First-principles data

DFT-HSE06 gives B<sub>4</sub>P<sub>2</sub>AsSb in Pmm2 a theoretical widest band gap in the vicinity of the Fermi level of 1.301 eV and a theoretical energy separation between the highest filled and lowest empty states of 1.301 eV.

DFT-r2SCAN gives the (101) face of PtMg<sub>2</sub> in I4/mcm (film thickness 18.9 Å) (remark: doubtful) a DOS within ~0.2 eV of E<sub>F</sub> of 0.314 states/eV per atom.

DFT (LDA) predicts that the Hg<sub>In</sub> defect in InZn<sub>3</sub>Ca<sub>2</sub> in Cm (1 out of 4) (remark: doubtful: it includes the strain energy of another functional's geometry) has a substitution energy of -0.2 eV.

DFT-HSE06 gives the (010) face of Ni<sub>2</sub>Ti<sub>2</sub>GeSi in Pmc2<sub>1</sub> (film thickness 7.0 Å) (remark: doubtful: it includes the strain energy of another functional's geometry) a surface energy per unit area of 2.6 J m⁻².

SevenNet-0 (machine-learned potential) gives Ga<sub>4</sub>Ag<sub>4</sub>Se<sub>3</sub>S<sub>5</sub> in P1 a bulk modulus of 51 GPa.

DFT-HSE06 gives Al<sub>3</sub>Pt<sub>3</sub>Zr<sub>2</sub>Hf in Amm2 a theoretical E<sub>g</sub> of 0.0 eV.

DFT-PBEsol gives Ag<sub>3</sub>Sc<sub>2</sub>Mg<sub>2</sub> in R-3m a DOS within ~0.2 eV of E<sub>F</sub> of 0.550 states/eV per atom, a Voigt–Reuss–Hill shear modulus of 25.34 GPa, a Young's modulus (Voigt–Reuss–Hill average) of 67.36 GPa, an elastic stiffness c11 of 116.3 GPa, an elastic stiffness c12 of 69.70 GPa and an elastic stiffness c13 of 32.37 GPa.

DFT (LDA) predicts that the (100) face of AlAgS<sub>2</sub> in Pna2<sub>1</sub> (film thickness 9.9 Å) has a theoretical E<sub>g</sub> of 1.8 eV. As measured, bulk AlAgS2 (chalcopyrite, I-42d) has a band gap of 3.13 eV.

DFT (LDA) gives the Ni<sub>Ti</sub> defect in TiSi<sub>2</sub> in P3<sub>2</sub>12 (1 out of 9) (remark: doubtful: it includes the strain energy of another functional's geometry) a substitution energy of 1.9 eV.

r²SCAN+rVV10 predicts that the Ga<sub>In</sub> defect in InAu<sub>5</sub>Mn in P4/mmm (1 out of 4) has a DOS within ~0.4 eV of E<sub>F</sub> of 0.368 states/eV per atom, a spin polarisation in the vicinity of the Fermi level of -17.14 %, a net spin magnetisation per cell of 18.73 Bohr magnetons and a maximum site-projected spin moment of 4.485 Bohr magnetons.

DFT (LDA) gives RhIr<sub>3</sub>Sr<sub>2</sub> in R-3m a DOS within ~0.4 eV of E<sub>F</sub> of 1.080 states/eV per atom.

DFT-r2SCAN predicts that PtPd<sub>3</sub>CoFe<sub>5</sub> in Pmm2 has a mean atomic volume of 13 Å3/atom.

MACE-MPA-0 (machine-learned potential) gives La<sub>2</sub>Mg<sub>3</sub>Sr in P4/mmm an elastic stiffness c44 of 27.68 GPa, a Poisson's ratio (Voigt–Reuss–Hill average) of 0.256, an isotropic aggregate V<sub>P</sub> of 3.924 km s⁻¹, a transverse acoustic velocity v<sub>T</sub> in polycrystalline form of 2.249 km s⁻¹ and a θ<sub>D</sub> from elastic constants of 232.5 K.

DFT-PBEsol gives BiRuMnP<sub>3</sub> in Pm a heat of formation of -0.3 eV atom⁻¹.

SevenNet-0 (machine-learned potential) gives the neutral V<sub>Si</sub> defect (site 1 of 3) in Pt<sub>3</sub>TiCa<sub>2</sub>Si<sub>4</sub> in P-4m2 (40-atom supercell, elemental reference states) an E<sub>form</sub> of 0.9 eV.

r²SCAN+rVV10 gives CoRaO<sub>6</sub>At in P312 a conduction-band effective mass of 1.12 m₀.